Computed values

[HSE06 with spin-orbit coupling] 2H-tungsten diselenide: E_inv (HSE06, negative for inverted bands) = 1.72 eV, HSE06+SOC band gap = 1.37 eV, topological bandgap E_g,topo (HSE06) = 0.00 eV
[HSE06 with spin-orbit coupling] Ge2Se3 (R-3m): E_inv (HSE06, negative for inverted bands) = -0.10 eV, HSE06+SOC band gap = 0.00 eV, topological bandgap E_g,topo (HSE06) = 0.00 eV